When AgRhS2 in R3m is calculated with r²SCAN+rVV10, the D$_{calc}$ is 6.37 g/cm3, the E$_{compound}$ − E$_{competing}$ phases is 27 meV per atom and the cohesive energy is 4.21 eV atom⁻¹.
When KGaAl2SnP4 in R3m is calculated with r²SCAN+rVV10, the D$_{calc}$ is 3.27 g/cm3, the E$_{compound}$ − E$_{competing}$ phases is 22 meV per atom and the cohesive energy is 3.80 eV atom⁻¹.
Measurements on Ga2O3 (C2/m) find a cohesive energy of 4.94 eV per atom (heats of formation). Measurements on Ga2O3 (alpha, R-3c) find a density of 6.44 g/cm³. When Ga$_{2}$O$_{3}$ (gallium oxide) in R$\bar{3}$, rhombohedral is calculated with r²SCAN, the D$_{calc}$ is 6.25 g/cm3, the E$_{compound}$ − E$_{competing}$ phases is 79 meV per atom and the cohesive energy is 4.85 eV atom⁻¹.
When ThV(BO$_{3}$)$_{2}$ in R$\bar{3}$, rhombohedral is calculated with r²SCAN+U, the D$_{calc}$ is 5.80 g/cm3 and the E$_{compound}$ − E$_{competing}$ phases is 32 meV per atom.
We ran r²SCAN on BeB$_{2}$O$_{4}$ in I$\bar{4}$, tetragonal and found that its D$_{calc}$ is 3.25 g/cm3, its E$_{compound}$ − E$_{competing}$ phases is 62 meV per atom and its cohesive energy is 6.58 eV atom⁻¹.
Experiment gives FeTe2 (Pnnm) a density of 8.094 g/cm³ (frohbergite, X-ray) and a cohesive energy of 3.02 eV per atom (atomization enthalpy at 298 K, from formation enthalpy). We ran r²SCAN on marcasite FeTe$_{2}$ and found that its D$_{calc}$ is 8.12 g/cm3, its E$_{compound}$ − E$_{competing}$ phases is 25 meV per atom and its cohesive energy is 3.13 eV atom⁻¹.
We ran r²SCAN on AcGe$_{3}$ (actinium germanide) in R$\bar{3}$m, rhombohedral and found that its D$_{calc}$ is 7.79 g/cm3, its E$_{compound}$ − E$_{competing}$ phases is 118 meV per atom, its cohesive energy is 4.20 eV atom⁻¹ and its density of states at the Fermi level is 0.45 per eV per atom.
We ran r²SCAN+U+rVV10 on Cu(BF4)F in C2/c and found that its D$_{calc}$ is 3.43 g/cm3 and its E$_{compound}$ − E$_{competing}$ phases is -39 meV per atom.
When MgMoO4 in P21/c is calculated with r²SCAN+U, the D$_{calc}$ is 3.17 g/cm3 and the E$_{compound}$ − E$_{competing}$ phases is 64 meV per atom.
We ran r²SCAN on Y$_{4}$ScRu$_{3}$ intermetallic in P4/mmm, tetragonal and found that its D$_{calc}$ is 6.60 g/cm3, its E$_{compound}$ − E$_{competing}$ phases is 147 meV per atom, its cohesive energy is 5.16 eV atom⁻¹ and its density of states at the Fermi level is 0.66 per eV per atom.
Measurements on RhAsSe (pyrite type, Pa-3) find a density of 8.16 g/cm³ (298 K, X-ray density). We ran r²SCAN+rVV10 on RhAsSe in Pmn2$_{1}$, orthorhombic and found that its D$_{calc}$ is 7.85 g/cm3, its E$_{compound}$ − E$_{competing}$ phases is 39 meV per atom and its cohesive energy is 4.51 eV atom⁻¹.
We ran r²SCAN on NaLi3Cu2Sn2 in P3m1 and found that its D$_{calc}$ is 4.22 g/cm3, its E$_{compound}$ − E$_{competing}$ phases is 108 meV per atom, its cohesive energy is 2.70 eV atom⁻¹ and its density of states at the Fermi level is 0.52 per eV per atom.